| Crystal | Space group | Case | Theory | Remark | Result |
|---|---|---|---|---|---|
| clean c-TaN(100) with a distorted structure | - | surface Ta atom (bonded to 5 N and H, and to C of the adsorbate; 0.7 Å below the adsorbate-free surface's top heavy atom; one of 2 alike) beside intact adsorbed GaMe3, coverage 0.65 per nm² | r2SCAN ΔSCF on r2SCAN+rVV10 geometries | its lab check passed, but had no case like this; the thin slab distorts; the surface is metastable, as it has a lower form; the slab is probably too thin, so it may be 0.4 eV off | Ta 4f7/2 CLS relative to the substrate component -0.06 eV; Ta 4f7/2 CLS in the initial-state approximation, relative to the substrate peak -0.14 eV; relaxation contribution to the Ta 4f7/2 chemical shift with respect to the substrate peak 0.08 eV |
| polar o-HfO2 with 6.25% of the cations replaced by La and 1.56% of the O sites left vacant as compensation | - | (001) film at -3% biaxial strain, one quasi-random Hf30La2O63 cell, uniform polarization reversal with the polar and spacer layers swapping roles | r2SCAN+rVV10 | - | mean displacement of the anion sublattice relative to the cation sublattice 0.593 Å; path-averaged effective charge of an anion -2.05 e |
| bimolecular gas-phase exchange ZrCl4 + Ga(CH3)3 → Zr(CH3)Cl3 + Ga(CH3)2Cl | - | - | collision-limit rate theory on PBE0-D3(BJ)//ωB97X-D3(BJ) | not checked against measurements; no saddle was found, and the real rate may be far lower | common logarithm of an upper bound on the second-order rate coefficient in cm³ molecule⁻¹ s⁻¹ at 100 °C in the infinite-pressure limit -13.3; common logarithm of an upper bound on the second-order rate coefficient in cm³ molecule⁻¹ s⁻¹ at 200 °C in the infinite-pressure limit -12.2; common logarithm of an upper bound on the second-order rate coefficient in cm³ molecule⁻¹ s⁻¹ at 300 °C in the infinite-pressure limit -11.5; common logarithm of an upper bound on the second-order rate coefficient in cm³ molecule⁻¹ s⁻¹ at 400 °C in the infinite-pressure limit -11.0 |
| GaAs (gallium arsenide) | F-43m | Ni on Ga's site at the Ga core of the 30° Shockley partial, Burgers vector 1/6⟨112⟩, line along ⟨110⟩, glide plane (111), core structure: glide set, with its core atoms paired along the line, one defect per 16.0 Å of line | r2SCAN meta-GGA | this method missed its lab check in Si | defect–dislocation binding energy at midgap E_F, q = 0 at the core and q = -1 in the bulk, positive for attraction 0.42 eV; E_b to the dislocation (q = 0, E_b > 0 attractive) 0.61 eV; E_b to the dislocation (q = -1, E_b > 0 attractive) 0.03 eV |
| reaction Sc(Me-amd)Cp2* → Sc(CH3NC(CH3)NCH2)Cp2* + H* on Al/Sc-terminated Al3Sc(111) precovered with 2.5 CH3CH(CH2)CH3 per nm² | - | 2.03 nm² cell, Me-amd: N,N'-dimethylacetamidinate | harmonic transition-state theory on r2SCAN+rVV10//rev-vdW-DF2 | the same calculation in rev-vdW-DF2 missed its lab check on clean surfaces' barriers; any barrier to entering the layer is left out; may be too fast, as any rise to the separated fragments isn't counted | log10 of the reactive sticking coefficient at 300 °C, neglecting site blocking by the layer -6.4 |
| TiN/o-Hf0.5Zr0.5O2/TiN stack in short circuit ((001)-oriented Pca2_1 film, Ti-terminated (111) electrodes) | - | 8 cation planes thick, ordered alloy, rock-salt TiN strained to fit the film, single domain, polarization counted from cubic fluorite, with Ge in place of all the outermost cations at its top interface, polarized away from the top interface, planes counted from the interface that the polarization points away from | r2SCAN+rVV10 | not checked against measurements; an interface reacted; the film became distorted at an interface | layer-averaged cation Bader charge (cation layer 1) 1.36 e; layer-averaged cation Bader charge (cation layer 2) 2.68 e; layer-averaged cation Bader charge (cation layer 3) 2.67 e; layer-averaged cation Bader charge (cation layer 4) 2.67 e; layer-averaged cation Bader charge (cation layer 5) 2.67 e; layer-averaged cation Bader charge (cation layer 6) 2.65 e |
| the gas-phase abstraction Al(CH3CH(CH3)O)(CH3)2 + Br → Al(CH3C(CH3)O)(CH3)2 + HBr | - | - | collision-limit rate theory on r2SCAN-D4//ωB97X-D3(BJ) | no saddle was found, and the real rate may be far lower; the pair may be trapped as a complex | common logarithm of an upper bound on the second-order rate coefficient in cm³ molecule⁻¹ s⁻¹ at 100 °C in the infinite-pressure limit -9.5; common logarithm of an upper bound on the second-order rate coefficient in cm³ molecule⁻¹ s⁻¹ at 200 °C in the infinite-pressure limit -9.4; common logarithm of an upper bound on the second-order rate coefficient in cm³ molecule⁻¹ s⁻¹ at 300 °C in the infinite-pressure limit -9.4; common logarithm of an upper bound on the second-order rate coefficient in cm³ molecule⁻¹ s⁻¹ at 400 °C in the infinite-pressure limit -9.4 |
| reaction Ru(dmpd)2* → Ru(dmpd)* + dmpd* on Ru(10-15) precovered with 5.9 CO per nm² | - | 1.69 nm² cell, dmpd: 2,4-dimethylpentadienyl | RPBE//rev-vdW-DF2 | a lower path may have been missed; DFT didn't follow the whole path; the reactant is unbound in this method, so this means little; the top lies below the separated reactants or products | activation energy (E_a) relative to the adsorbed reactant state -0.07 eV |
| 4H-SiC (P63mc) with Se on 1.56% of the Si sites (7.6×10²⁰ cm⁻³) | - | periodic array of neutral dopants, site beside 4 C (quasi-cubic), at the undoped r2SCAN lattice, site symmetry 3m, no spin-orbit coupling | LAK on r2SCAN geometries | not checked against measurements; another form is close in energy, and other methods may prefer it | host-core-aligned shift of the valence band maximum (VBM) with doping -0.024 eV; Bloch spectral weight of the VB edge 99 %; Se share of the VB edge 0.3 %; CBM energy of the doped crystal relative to the pristine CBM, after alignment at the host cores -0.142 eV; unfolded spectral weight of the conduction band minimum 73 %; selenium character of the conduction band edge 13 % |
| bare beta-Ga2O3(010) | - | top Ga atom (originally bonded to 3 O) carrying 3 Cl and 1 DME (the surface has 3 H on its O atoms; DME = 1,2-dimethoxyethane), 1.37 nm² cell | r2SCAN+rVV10 | a state may be metastable; the surface is metastable, as it has a lower form | QTAIM charge of the Ga atom 1.88 e; Σq_Bader over the ligands -1.80 e; outward displacement of the Ga atom 1.89 Å; shortest Ga–surface bond length 1.87 Å; remaining surface coordination of the Ga atom, ligands excluded 2 |
| the sublimation 1/2 Hf2(C6H15NSi)2(NMe2)4(s) → HfC10H27N3Si(g) (C6H15NSi has SMILES CC[Si]([N-2])(CC)CC) | - | molecular crystal, space group P21/c, 2 formula units per primitive cell, hypothetical packing copied from the Ti analogue | rev-vdW-DF2 | this method missed its lab check on differences between like compounds; probably too high, as the crystal has no thermal expansion or disorder | ΔS_subl (T = 298 K, P = 1 bar) 255 J/(mol K) |
| second intermediate in the aqueous cleavage of the Si-N bond of SiF2-NH in the ring SiF2NH(SiH2NH) (a cluster model of silicon nitride) by water | - | 3 further explicit waters, in pure water, associative path; at this point: adduct | B3LYP-D4/C-PCM | - | Si–N distance to the leaving group 2.214 Å; new-bond length d(Si–O) 1.645 Å; new bond–leaving group bond angle 91 ° |
| a-In-Ga-O (cation ratio In:Ga = 1:2) | - | Ga atom (bonded to 4 O; 3.52 Å from the defect) at an O vacancy holding two H (charge 0; as two H on metals; the missing O was bonded to 2 In and 1 Ga; nearest metals Ga at 1.9 Å, Ga at 2.7 Å, In at 2.9 Å, Ga at 3.2 Å and In at 3.3 Å) | HSE06 on r2SCAN geometries | such values missed their lab check; a learned potential made the glass | nuclear quadrupole coupling constant C_Q of ⁷¹Ga 16.1 MHz |
| bare (111)-oriented rhodium surface | - | ordered monolayer of the alcohol C10H5F17O (R-OH → RO* + ½ H2, R = 1H,1H,2H,2H-perfluorodecyl), 2.68 molecules per nm², 1 per cell | BEEF-vdW on rev-vdW-DF2 geometries | not checked against measurements | energy change per molecule on reaction of the gas with the uncoated surface (negative if energy is released) -0.86 eV; WF of the uncoated surface 5.36 eV |
| clean NiAl(110) surface | - | ordered monolayer of the carboxylic acid C11H5F17O2 (R-COOH → RCOO* + ½ H2, R = 1H,1H,2H,2H-perfluorodecyl), 2.89 molecules per nm², 1 per cell | r2SCAN+rVV10 on rev-vdW-DF2 geometries | not checked against measurements | energy change per molecule on reaction of the gas with the uncoated surface (negative if energy is released) -2.37 eV; WF of the uncoated surface 4.88 eV |
| single cobalt adatom on the clean (100) surface of germanium with a p(2×2) buckled-dimer reconstruction | - | including any reaction with the surface | HSE06+D3(BJ)//r2SCAN+rVV10 | the same calculation in r2SCAN+rVV10 missed its lab check; may include a change of the surface itself; an atom lies within the surface; it reacts with the surface, and a lower structure may well be missing | energy required to remove the adatom from the surface to vacuum as a free atom 3.12 eV |
| amorphous InGaZnO4 with 6.9 OH per nm² | - | reaction O-H* + HfCp(NMe2)3 → O-Hf(C5H5)(NMe2)2* + HNMe2 (first ligand exchange), 1.16 nm² cell | HSE06-D3(BJ)//r2SCAN+rVV10 | not checked against measurements; one patch of a glass that a learned potential made | E(pre-reaction complex) − E(surface) − E(gas-phase reactant) -2.49 eV; energy of the separated products relative to the separated reactants -1.72 eV; reaction energy from separated reactants to separated products at the most favorable site found -2.48 eV; net energy change for adsorption plus surface reaction, starting from separated reactants and excluding product desorption -2.23 eV; desorption energy E_des of the gaseous product 0.52 eV |
| diamond cubic silicon | - | Au_Si-Sn_Si associate, in its lowest form at each charge | DD-r2SCAN | the spin is unsure | minimum principal component of the elastic dipole tensor, charge state -1, Fermi level at the valence band maximum (positive for expansion) -3.0 eV; middle eigenvalue of the elastic dipole tensor, charge state -1, E_F at the valence band maximum (positive for lattice expansion) 13.5 eV; most positive principal value of the elastic dipole tensor for charge state -1, Fermi level pinned at the VBM (positive for an expansive defect) 14.3 eV |
| reaction Co(iPr-amd)2(g) + SiH3N(CH3)2(g) → CoSi(s) + CH3NCH2(g) + 4 CH3CCH(g) + 2 CH3CN(g) + 8 H2(g) + N2(g) | - | iPr-amd: N,N'-diisopropylacetamidinate | optB88-vdW//rev-vdW-DF2 | this method missed its lab check, putting depositions too far uphill | ΔE_elec of reaction 12.66 eV; reaction Gibbs energy at 200 °C with all gaseous species at partial pressures of 1 bar 0.69 eV; reaction Gibbs energy at 300 °C with all gaseous species at partial pressures of 1 bar -1.36 eV; reaction Gibbs energy at 400 °C with all gaseous species at partial pressures of 1 bar -3.42 eV |
| wurtzite aluminum nitride | P63mc | Au_Al center, charge +1, spin 3/2, about C3v symmetry, nucleus: Au with 4 N at 2.11 to 2.12 Å, part of the defect and with the most spin | HSE06 hybrid DFT | transition-metal guests' couplings missed their lab check; the orbital term is left out, and may be large | ¹⁹⁷Au isotropic hyperfine coupling constant -134 MHz; ¹⁹⁷Au anisotropic hyperfine coupling b (A_∥ = a + 2b) -0.41 MHz |
| gas-phase reaction Hf(OMe)3(SMe) → Hf(OMe)3 + SMe | - | - | a collision-limit estimate on r2SCAN-D4//PBE0-D3(BJ) | not checked against measurements | log10 of an upper bound on the high-pressure rate constant in s⁻¹ at 200 °C -20.5; log10 of an upper bound on the high-pressure rate constant in s⁻¹ at 300 °C -13.5; log10 of an upper bound on the high-pressure rate constant in s⁻¹ at 400 °C -8.7 |
| Ga substituting for Al at the Σ7 (321)[-111] symmetric tilt grain boundary in fcc Al | - | one Ga atom per 0.30 nm² of boundary, pulled along its normal at 0 K with the lateral lattice held, 52-site bicrystal 4.9 Å across at its narrowest with boundaries 14 Å apart | DFT (PBEsol) | not checked against measurements; the boundary with Ga gave way in part first, so it may depend much on the loading steps; too small to tell from the scatter between runs | relative change in theoretical tensile strength from the clean GB -3.5 % |
| gaseous TeMe(NHtBu) | - | name: (tert-butylamido)(methyl)tellurium | B2GP-PLYP-D3(BJ)//ωB97X-D3(BJ) | not checked against measurements | vertical IE 7.66 eV; AEA 0.02 eV; E(neutral) − E(anion) at the anion's equilibrium geometry 1.46 eV |
| gaseous V(O)Et3 | - | name: triethyloxovanadium | ωB97X-D3(BJ) | - | V-O internuclear distance 1.555 Å; center–ligand internuclear distance R(V–C) 2.001 Å; smallest C–V–C valence angle 110 °; largest angle subtended at V by two C atoms 112 °; smallest carbon–vanadium–oxygen angle 107 °; largest carbon–vanadium–oxygen bond angle 108 ° |